Compound  Symmetry  System  Theory  Remark  Isotropic ¹⁷⁷Hf hyperfine coupling a [MHz]  Axial ¹⁷⁷Hf hyperfine coupling b (A∥ = a + 2b) [MHz]
HfO2  Pca21  La on Hf's site, charge +1, spin 1, about C1 symmetry, nucleus: Hf with 7 O at 2.02 to 2.23 Å, 2.19 Å from the atom with the most spin  PBEsol on HSE06 geometries  a lower, rearranged state exists; the defect's images may have set the spin's place; the electron may be partly the host's own; the isotropic part lacks core polarization  -8.75  -0.20
HfZrO4  Pc  W on Hf's site next to a vacancy of O, polar orthorhombic phase, Hf and Zr in alternate (001) planes, charge 0, spin 1, on the O site with 2 Hf and 2 Zr at a mean 2.19 Å, about C1 symmetry, nucleus: Hf with 6 O at 2.01 to 2.22 Å, 3.52 Å from the atom with the most spin  r2SCAN on HSE06 geometries  hardly checked against measurements for such a metal; the isotropic part lacks core polarization  -7.75  -0.55